Computed values

PbTiO3 (Pm-3m), on the lattice of PbZrO3
functional: TASK
calculated energy gap: 2.17 eV

TiMoW2Si5 (Cm)
functional: PET-MAD-S 1.6 (machine-learned potential)
wavenumber of the lowest-lying optical phonon at the Brillouin zone centre (negative if imaginary): 131.8 1/cm

Mg3PAs (Pmm2), +1% biaxial strain in the (001) plane
functional: PBEsol
V/N: 23.1 Å^3/atom

Nb2TaBaO6 (Amm2)
functional: MACE-MPA-0 (machine-learned potential)
bulk modulus: 151 GPa